Calculated properties

When C on Si's site next to Ti on Si's site in 4H-SiC [P63mc] (4H polytype, charge -1, C1 symmetry, local vibrational mode: the 3rd highest of 5, in a phonon gap) is calculated with r2SCAN (remark: less sure, as it changed much in a smaller cell), the fractional contribution of a nearby carbon atom to the kinetic energy of the mode (lesser of 2 such contributions) is 0.03 and the kinetic energy fraction of the mode localized on a Ti atom near the defect is 0.03.

When C on O's site next to Ta on Hf's site in HfO2 [Pca21] (charge +3, at a 3-fold site of O, C1 symmetry, local vibrational mode: the only one) is calculated with r2SCAN, the fractional contribution of the defect's carbon atom to the kinetic energy of the mode is 0.82, the mode kinetic energy fraction on O at 1.49 Å from the defect's C is 0.09 and the mode kinetic energy fraction on O at 1.51 Å from the defect's C is 0.05.